Calculated properties

r²SCAN predicts that the SrAuBi(110) surface (F-43m) (film thickness 12.5 Å) has an E_surf of 0.56 J m⁻².

HSE03 gives TiNb3 (Fm-3m) an electronic DOS in a window of about ±0.4 eV centered on the Fermi energy of 1.467 states/eV per atom.